Task: estimate the DFT (r2SCAN) result for IrNa2N [P-3m1, no. 164].
Answer: Fermi-level density of states g(E_F) in the presence of SOC 0.18 per eV per atom and cohesive energy including spin-orbit coupling 3.52 eV per atom